{"compound": "Au1 S1 Te2", "space_group": "P1̄, triclinic", "method": "r2SCAN+rVV10", "unscreened plasma energy of free electrons [eV]": 3.01, "least unscreened plasma energy over polarisations [eV]": 1.82, "lowest plasmon [eV]": 17.32, "sunlight absorbed by an opaque piece [%]": 50, "daylight through a 10 nm film [%]": 23, "width of hyperbolic range [eV]": 0.00}
{"compound": "O6 P2 Sr1", "space_group": "P2₁/c, monoclinic", "method": "r2SCAN", "electron mass (along a) [m_e]": 0.50, "electron mass (along b) [m_e]": 0.51, "electron mass (normal to the ab plane) [m_e]": 0.55}